* Al interstitial in a-Ta4N, initially placed in the largest voids and relaxed, averaged over sites: PBEsol on r²SCAN geometries (remark: the same calculation in r2SCAN missed its lab check; a learned potential made the glass; single hops understate the barrier to diffusion) activation energy of the lowest-barrier elementary jump 2.01 eV, E_sol at the TS of the minimum-barrier hop (vs. bulk Al) 1.63 eV
* A15 Ta3Sn, r2SCAN lattice parameters and atomic positions: LAK + Boltzmann transport with a constant mean free path (remark: the same calculation in r2SCAN missed its lab check) Hall carrier density at 295 K from the absolute value of the average Hall coefficient 1.78 ×10²² cm⁻³, Hall mobility at 295 K divided by the mean free path in nm 3.00 cm²/Vs
* β-Si3N4 in P63/m, Mg on Si's site next to interstitial H, charge 0, spin 1/2, about Cs symmetry, nucleus: Si with 4 N at 1.71 to 1.73 Å, 1.73 Å from the atom with the most spin: DD-PBE0 on HSE06 geometries (remark: the isotropic part lacks core polarization) Fermi-contact hyperfine coupling a for silicon-29 26.1 MHz, anisotropic part b of the silicon-29 hyperfine interaction (where A∥ = a + 2b) 0.40 MHz
* a-In–Ga–Zn–O with cation ratio In:Ga:Zn = 3:1:1, O atom (neighbours In at 2.14 Å (which has 5 O), In at 2.22 Å (5 O), In at 2.32 Å (4 O), In at 2.33 Å (6 O); 2.74 Å from the defect) at an O vacancy (charge +1; the missing O was bonded to 1 In and 3 Zn; nearest metals In at 2.1 Å, Zn at 2.2 Å, Zn at 2.5 Å, Zn at 2.7 Å and Zn at 3.3 Å): HSE06 on r²SCAN geometries (remark: not checked against measurements; a learned potential made the glass; it may ionize in a larger cell; this form is never the stable one in HSE06) A_iso(¹⁷O) -125 MHz, smallest-magnitude ¹⁷O A-tensor principal component -117 MHz, ¹⁷O hyperfine coupling Ayy (intermediate-magnitude principal value) -117 MHz, ¹⁷O hyperfine coupling Azz (largest-magnitude principal value) -142 MHz
* am-InGaZnO4, O atom (neighbours Ga at 1.90 Å (which has 5 O), Zn at 2.01 Å (5 O), In at 2.12 Å (6 O), Zn at 2.44 Å (4 O), In at 2.64 Å (6 O); 2.62 Å from the defect) at interstitial H (charge -1; as H on metal; nearest metals Zn at 1.6 Å, In at 2.1 Å, Zn at 2.8 Å, In at 3.0 Å and Ga at 3.3 Å): r²SCAN (remark: not checked against measurements; a learned potential made the glass; usually not the lowest form at this charge; without the cell's charged background, about 0.2 eV higher per unit of positive charge; with the core hole its sign may differ) O 1s binding energy shift without final-state effects, relative to the O average in the defect-free film -0.32 eV, defect-induced initial-state shift in the O 1s binding energy of the same atom 0.39 eV
* the gas-phase dissociative ionization e⁻ + Mo(allyl)(CO) → Mo(allyl) + CO⁺ + 2 e⁻: CCSD(T)//ωB97X-D3(BJ) (remark: not checked against measurements; some of this molecule's thresholds have a large triples correction; a ground state's spin is unsure) thermochemical threshold at 0 K 15.61 eV
* octafluorocyclobutane adsorbed on bare monoclinic ZrO2(-111), coverage 0.75 per nm², intact: HSE06-D3//r²SCAN+rVV10 (remark: not checked against measurements) E_ads (negative for stable adsorption) -0.52 eV
* a-In–Ga–Zn–O with cation ratio In:Ga:Zn = 2:1:1, O atom (bonded to 4 In; 2.90 Å from the defect) at an O vacancy (charge 0; the missing O was bonded to 2 In and 1 Ga; nearest metals In at 1.6 Å, In at 1.8 Å, In at 2.7 Å, Ga at 2.8 Å and Ga at 3.4 Å): LAK on r²SCAN geometries (remark: such values missed their lab check; a learned potential made the glass) ¹⁷O quadrupole coupling constant (C_Q) 3.41 MHz